Computed values

gaseous W(CO)3 (name: tricarbonyltungsten) was studied in ωB97M-V//ωB97X-D3(BJ), where its W 6s share of the extra electron's orbital in the relaxed anion equals 45 %, its W 5d share of the extra electron's orbital in the relaxed anion equals 11 %, its C 2s share of the extra electron's orbital in the relaxed anion equals 10 %, its C 2p share of the extra electron's orbital in the relaxed anion equals 8 %, its share of the extra electron's orbital in the relaxed anion that lies outside the free atoms' occupied shells equals 24 % and its root-mean-square radius of the extra electron's orbital in the relaxed anion equals 2.0 Å.

Within DFT (r2SCAN), an O atom (bonded to 2 Ga and 1 Zn; 3.25 Å from the defect) at an O vacancy holding one H (charge -1; as H on metal; the missing O was bonded to 1 In, 1 Ga and 1 Zn; nearest metals Zn at 1.5 Å, Ga at 2.0 Å, In at 2.8 Å, In at 3.2 Å and Ga at 3.3 Å) in amorphous InGaZnO4 cooled from the melt at 270 K/ps (remark: not checked against measurements; a learned potential made the glass; it may ionize in a larger cell; metals trap two of the electrons, and in HSE06 such forms are almost never as stable as charge +1; without the cell's charged background, about 0.2 eV higher per unit of positive charge; with the core hole its sign may differ) is found to have an initial-state O 1s binding-energy shift (relative to its element's mean in the defect-free film) of 0.26 eV and an initial-state O 1s binding-energy shift (relative to the same atom without the defect) of -0.12 eV.

Pt8Al21 (space group I41/a) was studied in rev-vdW-DF2, where its harmonic enthalpy of formation at 298 K equals -0.755 eV/atom.

Within DFT (r2SCAN), Ca_Ir at the unstable stacking fault along the 1/6[11-2] slip path on (111) in iridium (space group Fm-3m) (remark: not checked against measurements) is found to have a segregation energy (on the site nearest the fault plane, negative if bound) of -0.416 eV and a change in the fault energy per 1% of sites (estimated for a dilute random solution) of -21.9 mJ/m².

A Ga atom (neighbours O at 1.82, 1.87 and 1.94 Å; nearest metal Zn at 2.80 Å; 2.2 Å from the defect) with the most spin in its sphere at an O vacancy (charge +1; the missing O was bonded to 1 In and 2 Ga; nearest metals In at 2.1 Å, Ga at 2.2 Å, Ga at 2.4 Å, Ga at 3.2 Å and In at 3.8 Å) in amorphous 3:2:1 indium-gallium-zinc oxide was studied in LAK on r²SCAN geometries (remark: not checked against measurements; a learned potential made the glass; the isotropic part lacks core polarization; this form is never the stable one in HSE06), where its isotropic ⁶⁹Ga hyperfine coupling equals 3286 MHz, its principal ⁶⁹Ga hyperfine value (smallest in size) equals 3204 MHz, its principal ⁶⁹Ga hyperfine value (middle in size) equals 3205 MHz and its principal ⁶⁹Ga hyperfine value (largest in size) equals 3449 MHz.

Within transition-state theory on rev-vdW-DF2//r²SCAN+rVV10, MoCl5 adsorbed on a full inhibitor layer of 2,2,6,6-tetramethyl-3,5-heptanedione (enol) (bound by Hthd → C11H19O2* + ½ H2; 1.3 per nm²) on clean W(110) (1.48 nm² surface unit cell) (remark: not checked against measurements; with estimated vibrations) is found to have a Arrhenius activation energy of molecular desorption (400 °C) of 2.30 eV, a log10 of the rate constant of molecular desorption in s⁻¹ (250 °C) of -3.5, a log10 of the rate constant of molecular desorption in s⁻¹ (400 °C) of 1.5 and a log10 of the rate constant of molecular desorption in s⁻¹ (550 °C) of 4.6.

Within PBEsol on r²SCAN+rVV10 geometries, an Y_Hf–V_O pair at the 180° domain wall lying in the (010) plane of the polar o-phase (Pca2₁) of Hf0.5Zr0.5O2 (with the tetragonal pattern reversed and the polar layers in register, which is locally Pbca, cations ordered in planes that alternate along c, charge +1, defect at (0, 0, 0) and (-0.25, -0.25, -0.25) of the non-polar parent's cell, 3-fold O site, one defect per 53 Å² of wall) (remark: not checked against measurements; uncorrected for its images' field, which can attract the wall) is found to have a binding energy to the wall (positive if they attract) of -0.012 eV and a size of its energy difference between the two domains of 0.642 eV.

gaseous Zn(CF3)2 (name: bis(trifluoromethyl)zinc) was studied in binary-encounter-Bethe (BEB) theory on Hartree-Fock orbitals with an ωB97M-V threshold (remark: not checked against measurements), where its electron-impact ionization rate coefficient (Maxwellian electrons, kT = 2 eV) equals 4.3e-17 m³/s, its electron-impact ionization rate coefficient (Maxwellian electrons, kT = 3 eV) equals 5e-16 m³/s, its electron-impact ionization rate coefficient (Maxwellian electrons, kT = 5 eV) equals 4.9e-15 m³/s and its electron-impact ionization rate coefficient (Maxwellian electrons, kT = 10 eV) equals 3.9e-14 m³/s.

the reaction Mo((CH3)3CN)2(N(CH3)2)2* → Mo((CH3)3CN)2(N(CH3)2)* + N(CH3)2* on Mo(110) precovered with 1.1 (CH3)3CN per nm² (1.75 nm² cell) was studied in rev-vdW-DF2 (remark: this method missed its lab check on clean surfaces' barriers; an adsorbed state may be short-lived; the barrier may be far too high, as the top wasn't joined to the reactant; no saddle, as the path falls straight to the products), where its energy of the proposed path's top above the adsorbed reactant equals 0.40 eV.

interstitial H near the Si4O5N2/Si(001) interface (0.1 Å into Si, measured from interface 1, 1 N bonds (q = +1), 1 Si bonds (q = -1)) was studied in hybrid DFT (HSE06) (remark: one site in one model; this method missed its lab check), where its isotropic Si-29 hyperfine coupling of the atom with the most spin (charge state 0) equals -260.6 MHz.

single Mg atom on suspended h-BN monolayer with a tetravacancy centred on one N whose 6 edge atoms are each terminated by one H was studied in HSE06+rVV10 on r²SCAN+rVV10 geometries (remark: not checked against measurements), where its barrier to pass through the sheet from where it lands equals 1.91 eV.

the gas-phase dissociative electron attachment e⁻ + Zn(CH2SiMe3)Cl → Zn(CH2SiMe3)⁻ + Cl was studied in r²SCAN-D4//ωB97X-D3(BJ) (remark: not checked against measurements), where its thermochemical threshold energy at 0 K equals 3.64 eV.

a superlattice built from repeated rutile TiO2/SnO2 (001) bilayers (3 and 1 cation planes in turn, stress-free, space group Imma) was studied in DFT (LDA) (remark: not checked against measurements), where its theoretical band gap equals 1.77 eV.

wurtzite AlN with Ga on 4.17% of the cation sites and La on 4.17% of the cation sites (stress-free, one quasi-random Al44Ga2La2N48 cell) was studied in r²SCAN+rVV10 (remark: not checked against measurements), where its lattice constant a equals 3.143 Å and its lattice constant c equals 5.040 Å.

the dissociative attachment process e + GeH3(NCO) → H + GeH2(NCO)⁻ in the gas phase was studied in ωB97M-V//ωB97X-D3(BJ) (remark: not checked against measurements), where its thermochemical threshold energy at 0 K equals 1.07 eV.

the gas-phase oxidative addition PtCl2(CO) + H2O → PtH(OH)Cl2(CO) was studied in CCSD(T)//ωB97X-D3(BJ) (remark: the same calculation in ωB97M-V missed its lab check on transition metals' reaction enthalpies), where its reaction enthalpy at 298 K equals 48.6 kJ/mol.

The band of the C-C stretch of CH bonded to two C and Hf (the higher in wavenumber of 2 such; 2 modes per cell) at the reacting site before the step O-Hf(C5H5)(NMe2)2* → O-HfH(C5H5)(NMe2)* + MeN=CH2 (earlier: HfCp(NMe2)3 binds at O-H and loses NMe2 as HNMe2) on α-cristobalite SiO2(101) with 4.9 single silanols per nm² (1.6 nm² cell) was studied in rev-vdW-DF2, where its mean length of the stretching bonds equals 1.421 Å.

Within rev-vdW-DF2, Ru(CH3CH) adsorbed on Ru(0001) is found to have a net Bader charge on the adsorbate of -0.14 e, a work function change on adsorption (one adsorbate per 1.02 nm²) of -0.69 eV and a highest harmonic wavenumber of the adsorbate of 2931 cm-1.

an isolated Ru adatom on Cu(110) was studied in transition-state theory on PBEsol with r²SCAN+rVV10's prefactor (remark: the same calculation in r2SCAN+rVV10 missed its lab check on barriers; the adatom is metastable, as it's lower once it enters or rearranges the surface; the prefactor is assumed, and may be tenfold off), where its rate per path of exchange with a surface atom (25 °C) equals 6.2e+06 s⁻¹, its rate per path of exchange with a surface atom (100 °C) equals 8.3e+07 s⁻¹, its rate per path of exchange with a surface atom (250 °C) equals 1.6e+09 s⁻¹ and its rate per path of exchange with a surface atom (400 °C) equals 8.4e+09 s⁻¹.

Within DD-r²SCAN, an aluminum–nitrogen defect pair (Al_Hf–N_O) in hafnium zirconate (space group Pc) (ordered alloy, lowest-energy configuration for each charge state) (remark: the supercell may bias an open shell's anisotropy; not checked against measurements) is found to have a slope of the formation energy with tensile biaxial strain in the (001) plane (charge +3, Fermi level at the valence band top) of -76 meV/% and a slope of the formation energy with tensile strain under uniaxial stress along [100] (charge +3, Fermi level at the valence band top) of -67 meV/%.

An O atom (neighbours Ga at 1.82 Å (which has 4 O), In at 2.08 Å (5 O), In at 2.23 Å (6 O); 3.39 Å from the defect) at an O vacancy (charge 0; the missing O was bonded to 3 In and 1 Zn; nearest metals Zn at 1.7 Å, In at 1.8 Å, In at 2.2 Å, In at 2.6 Å and Zn at 3.5 Å) in amorphous 2:1:1 indium-gallium-zinc oxide was studied in DFT (r2SCAN) (remark: not checked against measurements; a learned potential made the glass; with the core hole its sign may differ), where its initial-state O 1s binding-energy shift (relative to its element's mean in the defect-free film) equals 0.06 eV and its initial-state O 1s binding-energy shift (relative to the same atom without the defect) equals 0.19 eV.

Within DFT (r2SCAN), a Ga atom (bonded to 6 O; 3.97 Å from the defect) at interstitial H (charge -1; as H on metal; nearest metals In at 1.8 Å, Ga at 2.1 Å, Ga at 3.1 Å, Ga at 3.4 Å and Ga at 3.7 Å) in indium gallium oxide (amorphous, 1 In per 2 Ga) (remark: such values missed their lab check; a learned potential made the glass; usually not the lowest form at this charge) is found to have a quadrupole coupling C_Q of ⁷¹Ga of 13.2 MHz and a field-gradient asymmetry η of 0.46.

Within optB88-vdW//rev-vdW-DF2, CH3NC(CH3)(O)NCH3* dissociation into CH3NC(CH3)O* and CH3N* on Rh(111) (remark: not checked against measurements) is found to have a reaction energy (each species adsorbed separately) of -1.75 eV.

hexafluoroacetylacetone (enol) adsorbed on bare bixbyite Y2O3(111) (coverage 0.52 per nm², reacted: split into C5HO2F6 (on Y) and H (on O), 1 O-H bond opened) was studied in rev-vdW-DF2//r²SCAN+rVV10 (remark: not checked against measurements; other products may be lower), where its reactive adsorption energy from the gas (negative if exothermic) equals -3.48 eV.